DFT results

We ran transition-state theory on rev-vdW-DF2//r2SCAN+rVV10 on H2 adsorbed on amorphous HfO2 (6.7 OH per nm²) after chemisorption of CoCp2 as O-Co(C5H5)* at O-H* sites with release of CpH (slab cell with a surface area of 1.19 nm²) (remark: not checked against measurements; one patch of a glass that a learned potential made; the precursor's own reaction is doubtful; the reference surface relaxed to a lower form) and found that its log10 of the molecular desorption rate constant in s⁻¹ at 150 °C is 12.8, its log10 of the molecular desorption rate constant in s⁻¹ at 250 °C is 12.7, its log10 of the molecular desorption rate constant in s⁻¹ at 350 °C is 12.7 and its log10 of the molecular desorption rate constant in s⁻¹ at 450 °C is 12.6.
We ran transition-state theory on optB88-vdW//r2SCAN+rVV10 on tricarbonyl(trimethylenemethane)ruthenium adsorbed on a full inhibitor layer of isopropanol (bound by iPrOH → C3H7O* + ½ H2; 3.4 per nm²) on Cu(111) (clean surface) (slab cell with a surface area of 1.48 nm²) (remark: not checked against measurements; with estimated vibrations) and found that its log10 of the molecular desorption rate constant in s⁻¹ at 150 °C is 10.9, its log10 of the molecular desorption rate constant in s⁻¹ at 250 °C is 12.2 and its log10 of the molecular desorption rate constant in s⁻¹ at 350 °C is 13.1.
We ran transition-state theory on rev-vdW-DF2//r2SCAN+rVV10 on TaCl5 adsorbed on a full inhibitor layer of butanethiol (bound by BuSH → C4H9S* + ½ H2; 5.7 per nm²) on bare Ru(0001) (1.57 nm² cell) (remark: not checked against measurements; with estimated vibrations) and found that its log10 of the molecular desorption rate constant in s⁻¹ at 250 °C is 12.4.
We ran transition-state theory on rev-vdW-DF2//r2SCAN+rVV10 on MoOCl4 adsorbed on F-terminated TiN(111) (a full F monolayer on the sites of the next N layer) (slab cell with a surface area of 0.93 nm²) (remark: not checked against measurements; includes a rearrangement of the surface) and found that its log10 of the molecular desorption rate constant in s⁻¹ at 150 °C is 12.9.